DFT results

| Formula | Space group | System | Functional | Remark | Energy of formation [eV/atom] |
|---|---|---|---|---|---|
| PtPdGeSi | Pm, #6 | (2+2) SL | PBE | - | -0.52 |
| Ga3As2Sb | I-4m2, #119 | - | MACE-MPA-0 (machine-learned potential) | - | -0.27 |
| germanium diselenide (GeSe2) | - | 2D form | PET-MAD-S 1.6 (machine-learned potential) | doubtful: it includes the strain energy of another functional's geometry | -0.13 |
| Mn3Sn | P63/mmc | - | PBE | - | 0.12 |
| HgCdSeTe | Pmm2, #25 | - | PET-OMat-S (machine-learned potential) | - | -0.35 |
| GaInTe2 | - | 2D form | PBE+D3 | doubtful: it includes the strain energy of another functional's geometry | -0.28 |
| Li4Cu2GeSb | P-4m2 | 2 + 2 superlattice | MACE-MPA-0 (machine-learned potential) | - | -0.37 |
| ReW2 | Fmmm, #69 | - | r2SCAN | - | 0.07 |